{"formula": "orthorhombic LiCu5F12 (lithium copper fluoride)", "sg": "Cmmm", "xc": "r2SCAN", "enthalpy of formation [eV atom⁻¹]": -1.95}
{"formula": "cubic Fr2KYbI6 (francium potassium ytterbium iodide)", "sg": "Fm-3m", "xc": "r2SCAN+rVV10", "enthalpy of formation [eV atom⁻¹]": -1.59}
{"formula": "monoclinic GaRa2GeN", "sg": "P2_1/m", "xc": "r2SCAN+rVV10", "enthalpy of formation [eV atom⁻¹]": -0.64}
{"formula": "monoclinic Li3Fr2At5", "sg": "C2/m", "xc": "r2SCAN+rVV10", "enthalpy of formation [eV atom⁻¹]": -1.30}
{"formula": "hexagonal La-Pt-Ga compound LaPtGa", "sg": "P6_3/mmc", "xc": "r2SCAN", "enthalpy of formation [eV atom⁻¹]": -1.10}
{"formula": "monoclinic VMoAs4 (vanadium molybdenum arsenide)", "sg": "Cm", "xc": "r2SCAN", "enthalpy of formation [eV atom⁻¹]": -0.35}
{"formula": "K2CrTe3O12", "sg": "C2/m", "xc": "r2SCAN", "enthalpy of formation [eV atom⁻¹]": -1.47}
{"formula": "C36H34N4O4", "sg": "P-1", "xc": "r2SCAN+rVV10", "enthalpy of formation [eV atom⁻¹]": -0.13}
{"formula": "tetragonal La-Zr-Au-Al compound La2ZrAu3Al4", "sg": "P-4m2", "xc": "r2SCAN", "enthalpy of formation [eV atom⁻¹]": -0.70}
{"formula": "Cs2KRuO4", "sg": "I-4", "xc": "r2SCAN", "enthalpy of formation [eV atom⁻¹]": -1.42}
{"formula": "tetragonal Ta-Fe-Pd compound TaFe2Pd9", "sg": "P4/mmm", "xc": "r2SCAN", "enthalpy of formation [eV atom⁻¹]": -0.28}
{"formula": "monoclinic Ag2PbInCl8 (silver lead indium chloride)", "sg": "P2/m", "xc": "r2SCAN+rVV10", "enthalpy of formation [eV atom⁻¹]": -1.06}
{"formula": "Y2IrAuC", "sg": "P4/mmm", "xc": "r2SCAN", "enthalpy of formation [eV atom⁻¹]": -0.81}
{"formula": "tetragonal LiSc2SnO (lithium scandium tin oxide)", "sg": "P4/mmm", "xc": "r2SCAN", "enthalpy of formation [eV atom⁻¹]": -1.69}
{"formula": "tetragonal Y2GaAlC (yttrium gallium aluminum carbide)", "sg": "P4/mmm", "xc": "r2SCAN", "enthalpy of formation [eV atom⁻¹]": -0.54}
{"formula": "trigonal RhNaTeO6", "sg": "P-31c", "xc": "r2SCAN", "enthalpy of formation [eV atom⁻¹]": -1.08}
{"formula": "C15H12Ag2N4O6S", "sg": "P-1", "xc": "r2SCAN+rVV10", "enthalpy of formation [eV atom⁻¹]": -0.08}
{"formula": "triclinic VO2F", "sg": "P1", "xc": "r2SCAN", "enthalpy of formation [eV atom⁻¹]": -2.62}
{"formula": "tetragonal YZnGe2 (yttrium zinc germanide)", "sg": "I4/mmm", "xc": "r2SCAN", "enthalpy of formation [eV atom⁻¹]": -0.51}
{"formula": "orthorhombic La2Fe25P12 (lanthanum iron phosphide)", "sg": "Pbam", "xc": "r2SCAN", "enthalpy of formation [eV atom⁻¹]": -0.40}
{"formula": "orthorhombic Ti-Ag-Al compound TiAgAl", "sg": "Cmcm", "xc": "r2SCAN", "enthalpy of formation [eV atom⁻¹]": -0.21}
{"formula": "monoclinic MnBaSiSe4", "sg": "P2_1/m", "xc": "r2SCAN+rVV10", "enthalpy of formation [eV atom⁻¹]": -1.16}
{"formula": "Sr4Ca3Sn3N2", "sg": "Cmmm", "xc": "r2SCAN", "enthalpy of formation [eV atom⁻¹]": -0.87}
{"formula": "rhombohedral LiSnS2 (lithium tin sulfide)", "sg": "R-3m", "xc": "r2SCAN", "enthalpy of formation [eV atom⁻¹]": -0.81}